Computed values

With r2SCAN meta-GGA, we obtain for BeOsGe (space group I4mm) a density of 12.42 g cm⁻³, an E$_{hull}$ (compound itself excluded from the hull) of 13 meV atom⁻¹ and a cohesion energy of 5.45 eV atom⁻¹. Calculations on Ni$_4$Co$_3$Si$_{13}$As (space group R3) with r2SCAN meta-GGA yield a density of 5.23 g cm⁻³, an E$_{hull}$ (compound itself excluded from the hull) of 46 meV atom⁻¹, a cohesion energy of 4.95 eV atom⁻¹ and an electronic density of states at the Fermi level N(E$_F$) of 0.14 per eV per atom.